gas-phase reaction Mg(OiPr)2 → Mg(OH)(OiPr) + propene by PBE0-D3(BJ) (remark: not checked against measurements) => reaction enthalpy ΔHr at T = 298 K 67.3 kJ mol⁻¹, reaction entropy change at 298 K, 1 bar 183 J/(mol K)
gas-phase reaction Ru(EtCp)(dmpd) + Si(NH2)4 → Ru(NHSi(NH2)3)(EtCp) + Hdmpd, second reactant: a molecular model of an amino group; surface modeled: silicon nitride; Hdmpd: 2,4-dimethyl-1,3-pentadiene, dmpd: 2,4-dimethylpentadienyl by r2SCAN-D4//ωB97X-D3(BJ) (remark: not checked against measurements; the new group bends back onto the metal, which a surface may not allow) => enthalpy change of the reaction at 298 K 126.1 kJ mol⁻¹
gas-phase reaction SeH(OEt) → SeH2 + MeCHO by r2SCAN-D4//PBE0-D3(BJ) (remark: not checked against measurements) => reaction enthalpy ΔHr at T = 298 K -40.2 kJ mol⁻¹
gas-phase reaction Al(N(CH3)2)Cl2 → AlCl2 + N(CH3)2 by RPBE//PBE0-D3(BJ) (remark: not checked against measurements) => reaction enthalpy ΔrH at T = 298 K 321.9 kJ mol⁻¹
gas-phase reaction B(OiPr)3 + H2S → B(OiPr)2(SH) + iPrOH by PBE0-D3(BJ) (remark: not checked against measurements) => reaction enthalpy ΔHr at T = 298 K 61.5 kJ mol⁻¹, reaction entropy change at 298 K, 1 bar 41 J/(mol K)
the gas-phase oxidative addition Ir(CH2CHCH2)(CO)3 + Si2H6 → Ir(CH2CHCH2)(SiH3)2(CO)3 by ωB97M-V//ωB97X-D3(BJ) (remark: this method missed its lab check on transition metals' reaction enthalpies) => enthalpy change of the reaction at 298 K -91.1 kJ mol⁻¹, ΔrG(100 °C, 1 bar) -32.4 kJ mol⁻¹, ΔrG(200 °C, 1 bar) -16.1 kJ mol⁻¹, ΔrG(300 °C, 1 bar) 0.1 kJ mol⁻¹, ΔrG(400 °C, 1 bar) 16.3 kJ mol⁻¹
gas-phase reaction Se(iBu)2 → SeH(iBu) + Me2C=CH2 by CCSD(T)//PBE0-D3(BJ) (remark: not checked against measurements) => reaction enthalpy ΔHr at T = 298 K 76.2 kJ mol⁻¹
gas-phase reaction CdMe2 + H2O → CdMe(OH) + CH4 by PBE0-D3(BJ) (remark: not checked against measurements) => reaction enthalpy ΔHr at T = 298 K -39.7 kJ mol⁻¹, reaction entropy change at 298 K, 1 bar 7 J/(mol K)
gas-phase reaction Hf(MeCp)(OtBu)3 → Hf(MeCp)(OH)(OtBu)2 + Me2C=CH2 by PBE0-D3(BJ) (remark: not checked against measurements) => reaction enthalpy ΔHr at T = 298 K 80.3 kJ mol⁻¹, reaction entropy change at 298 K, 1 bar 184 J/(mol K)
gas-phase reaction RuCp2 → RuCp + Cp by rev-vdW-DF2//PBE0-D3(BJ) (remark: not checked against measurements) => reaction enthalpy ΔrH at T = 298 K 576.8 kJ mol⁻¹
gas-phase reaction SiF3CH3 → SiF2CH2 + HF by r2SCAN+rVV10//PBE0-D3(BJ) (remark: not checked against measurements) => reaction enthalpy ΔrH at T = 298 K 442.4 kJ mol⁻¹
gas-phase reaction Zr(N(CH3)2)3Cp → Zr(N(CH3)2)2Cp + N(CH3)2 by ωB97M(2)//PBE0-D3(BJ) (remark: not checked against measurements) => reaction enthalpy ΔrH at T = 298 K 352.6 kJ mol⁻¹
insertion channel of the gas-phase SiCl2 + HfCl4 reaction leading to Hf(SiCl3)Cl3 by PW6B95-D3(BJ)//ωB97X-D3(BJ) (remark: the same calculation in ωB97M-V missed its lab check on transition metals' reaction enthalpies; the bond is only partly broken in the product) => enthalpy change of the reaction at 298 K -42.5 kJ mol⁻¹
the gas-phase reaction Ru(chd)(CO)3 → Ru(chd)(CO)2 + CO, chd: 1,3-cyclohexadiene by RPBE//PBE0-D3(BJ) (remark: the same calculation in ωB97M-V missed its lab check) => reaction enthalpy ΔrH at T = 298 K 144.3 kJ mol⁻¹
the gas-phase reaction GaH2Et → GaH + C2H6 by ωB97M(2)//PBE0-D3(BJ) (remark: not checked against measurements) => reaction enthalpy ΔHr at T = 298 K 43.4 kJ mol⁻¹
gas-phase reaction H2O + cyclo[CH2SiH2CH2SiH2] → CH3SiH2CH2SiH2OH, second reactant: a molecular model of a carbosilane ring of two Si; surface modeled: a low-k organosilicate by PW6B95-D3(BJ)//ωB97X-D3(BJ) (remark: not checked against measurements) => enthalpy change of the reaction at 298 K -166.4 kJ mol⁻¹
the gas-phase reaction Al(dmap)(CH3)2 → Al(CH3N(CH3)CH2CH(CH2)O)(CH3) + CH4, dmap: 1-dimethylamino-2-propoxide by r2SCAN-D4//PBE0-D3(BJ) (remark: not checked against measurements) => reaction enthalpy ΔrH at T = 298 K 115.5 kJ mol⁻¹
gas-phase reaction WEt6 → WHEt5 + C2H4 by r2SCAN-D4//PBE0-D3(BJ) (remark: not checked against measurements) => reaction enthalpy ΔHr at T = 298 K 67.7 kJ mol⁻¹
gas-phase reaction Ga(iPr-amd) + H2O → Ga(OH) + HiPr-amd, iPr-amd: N,N'-diisopropylacetamidinato by r2SCAN-D4//PBE0-D3(BJ) (remark: not checked against measurements) => reaction enthalpy ΔHr at T = 298 K -6.7 kJ mol⁻¹
gas-phase reaction VH4 + NH3 → VH3(NH2) + H2 by ωB97M(2)//PBE0-D3(BJ) (remark: not checked against measurements) => reaction enthalpy ΔHr at T = 298 K -145.0 kJ mol⁻¹
homogeneous gas reaction in which Ga(CH3)3 and AlCl3 swap ligands to yield Ga(CH3)2Cl and Al(CH3)Cl2 by PBE0-D3(BJ)//ωB97X-D3(BJ) (remark: not checked against measurements) => enthalpy change of the reaction at 298 K -16.0 kJ mol⁻¹
gas-phase reaction TiBr3 → TiBr2 + Br by ωB97M-V//PBE0-D3(BJ) (remark: not checked against measurements; unsure, as CCSD(T) disagrees) => reaction enthalpy ΔrH at T = 298 K 342.2 kJ mol⁻¹
the gas-phase protolysis Al(CH3)2Cl + CH3OH → Al(CH3O)(CH3)2 + HCl by PW6B95-D3(BJ)//ωB97X-D3(BJ) => enthalpy change of the reaction at 298 K 29.8 kJ mol⁻¹
gas-phase reaction Ti(OMe)3(OtBu) → Ti(OH)(OMe)3 + Me2C=CH2 by ωB97M(2)//PBE0-D3(BJ) (remark: not checked against measurements) => reaction enthalpy ΔHr at T = 298 K 79.0 kJ mol⁻¹
gas-phase reaction Sc(MeCp)3 → ScH(MeCp)2 + cyclo[C(CH2)CHCHCHCH] by ωB97M-V//PBE0-D3(BJ) (remark: not checked against measurements) => reaction enthalpy ΔrH at T = 298 K 227.3 kJ mol⁻¹
gas-phase reaction Al(N(CH3)2)2Cp → Al(N(CH3)2)Cp + N(CH3)2 by CCSD(T)//PBE0-D3(BJ) (remark: not checked against measurements) => reaction enthalpy ΔrH at T = 298 K 357.2 kJ mol⁻¹
the gas-phase reaction Ir(MeCp)(cod) → Ir(cyclo[CH2CH2CHCHCH2CHCHCH])(MeCp) + H, cod: 1,5-cyclooctadiene by PBE0-D3(BJ) (remark: not checked against measurements) => reaction enthalpy ΔrH at T = 298 K 367.9 kJ mol⁻¹, ΔS at 298 K and 1 bar 123 J/(mol K)
gas-phase reaction SeH(vinyl) → SeH2 + C2H2 by ωB97M-V//PBE0-D3(BJ) (remark: not checked against measurements) => reaction enthalpy ΔHr at T = 298 K 133.8 kJ mol⁻¹, ΔG_rxn at 298 K and 1 bar 94 kJ mol⁻¹, ΔG_rxn at 500 K and 1 bar 67 kJ mol⁻¹, ΔG_rxn at 700 K and 1 bar 39 kJ mol⁻¹
homogeneous gas-phase protolytic reaction between ZnCl2 and HCOOH producing Zn(HCOO)Cl and HCl by ωB97M-V//ωB97X-D3(BJ) => enthalpy change of the reaction at 298 K 26.8 kJ mol⁻¹, ΔrG(100 °C, 1 bar) 30.3 kJ mol⁻¹, ΔrG(200 °C, 1 bar) 31.2 kJ mol⁻¹, ΔrG(300 °C, 1 bar) 32.0 kJ mol⁻¹, ΔrG(400 °C, 1 bar) 32.8 kJ mol⁻¹
gas-phase reaction MoCl4(NCMe)2 + SiH4 → MoHCl3(NCMe)2 + SiH3Cl, NCMe: acetonitrile by PBE0-D3(BJ) (remark: not checked against measurements) => reaction enthalpy ΔHr at T = 298 K 26.5 kJ mol⁻¹, reaction entropy change at 298 K, 1 bar 20 J/(mol K)
oxidative addition reaction RhCl(PF3)2 + HCl → RhHCl2(PF3)2 in the gas phase by ωB97M-V//ωB97X-D3(BJ) (remark: this method missed its lab check on transition metals' reaction enthalpies) => enthalpy change of the reaction at 298 K -55.8 kJ mol⁻¹, ΔrG(100 °C, 1 bar) 0.8 kJ mol⁻¹, ΔrG(200 °C, 1 bar) 16.0 kJ mol⁻¹, ΔrG(300 °C, 1 bar) 31.2 kJ mol⁻¹, ΔrG(400 °C, 1 bar) 46.1 kJ mol⁻¹
the gas-phase reaction GaH2(OMe) → GaH + MeOH by ωB97M(2)//PBE0-D3(BJ) (remark: not checked against measurements) => reaction enthalpy ΔHr at T = 298 K 131.9 kJ mol⁻¹